Computed values

The Ca_Sc defect in RuScK₂O₆ in Fm-3m, cubic (1/4 substitution) was studied in rev-vdW-DF2, where its near-Fermi-level density of states (DOS, window half-width ≈ 0.4 eV) equals 0.385 states/eV per atom.
Within r²SCAN, the (100) face of TlSe-type InKS₂ (t_film = 15.4 Å) is found to have an ionization potential of 6.33 eV.
Within GGA-PBEsol, the neutral V_Pd defect in Al₅Pd in I4/mcm, tetragonal (supercell of 48 atoms) is found to have a near-Fermi-level density of states (DOS, window half-width ≈ 0.4 eV) of 0.305 states/eV per atom.
ordered InP₀.₂₅As₀.₇₅ in Pm, monoclinic was studied in HISS, where its computed largest gap near EF equals 1.001 eV and its computed occupied-unoccupied gap equals 1.001 eV.
AgNa₂Cl₃ in I4/mmm, tetragonal was studied in GGA-PBEsol, where its computed bandgap energy equals 1.81 eV.
Within r2SCAN+rVV10, WCo₂Si₂ in I4/mmm, tetragonal is found to have a near-Fermi-level density of states (DOS, window half-width ≈ 0.2 eV) of 0.653 states/eV per atom.
Within r2SCAN+rVV10, the (110) face of FeRbCs₂F₆ in Fm-3m, cubic (t_film = 13.0 Å) is found to have an electron affinity χ of 3.32 eV.
Within r²SCAN, GaAlCu₄Nb₂ in P4/mmm, tetragonal is found to have a near-Fermi-level density of states (DOS, window half-width ≈ 0.4 eV) of 0.503 states/eV per atom and an alloy formation enthalpy from the P4/mmm parent compounds NbCu₂Al and NbCu₂Ga of -1.387 meV per atom.
Within GGA-PBEsol, the (010) face of IrCeSr₂O₆ in P2₁/c, monoclinic (t_film = 8.8 Å) is found to have a surface energy γ of 1.22 J/m².
Within GGA-PBEsol, the neutral V_Rh defect (5-fold site) in Rh₃La₂MgGe₄ in P-4m2, tetragonal (30-atom cell, chemical potentials of the pure elements) is found to have a formation energy of 1.70 eV.
The In_Si defect (site 2 of 3) in BaSi₆ in Cmcm, orthorhombic (1/36 substitution) was studied in HISS+SOC, where its near-Fermi-level density of states (DOS, window half-width ≈ 0.4 eV) equals 0.222 states/eV per atom.
Within GGA-PBEsol, the (101) surface of Ta4GeSi in P4/mcc (5.9 Å film) is found to have a work function φ of 4.03 eV.